First-principles data

r2SCAN meta-GGA run on AgPbLaTeO6 (F-43m, cubic) finished: average electron effective mass = 0.70 m₀
DFT (PBEsol) run on Ta3WMo3 (R3m, rhombohedral) finished: formation energy = -0.14 eV per atom
GFN1-xTB (tight binding) run on ordered W0.5Mo0.5S1.75Te0.25 (P3m1, trigonal), +2.25% isotropic strain within the (0001) plane finished: energy relative to the unstrained structure = 11.13 meV atom⁻¹, mean in-plane stress (negative in compression) = 4.375 GPa
optB88-vdW run on L12 Ag3Au (Pm-3m) finished: average DOS within approximately ±0.2 eV of the Fermi level = 0.279 states/eV per atom